At the DFT (r2SCAN) level, vacancy-compensated Al-doped Hf₀.₂₅Zr₀.₇₅O₂ (monoclinic, P21/c) with 6.25% Al on cation sites and 1.56% vacancies on O sites (stress-free, one quasi-random Zr23Hf7Al2O63 cell) (remark: not checked against measurements) shows an average ion-clamped dielectric constant ε∞ of 4.66.
At the DFT (PBEsol) level, polar orthorhombic (Pca21) Hf0.5Zr0.5O2 with Tb on 18.8% of the cation sites and compensating vacancies on 4.69% of the O sites (stress-free, one quasi-random Hf13Zr13Tb6O61 cell) (remark: not checked against measurements; the polar phase is strongly distorted; a more distorted form of the stress-free polar phase is lower) shows an average ion-clamped dielectric constant ε∞ of 5.09.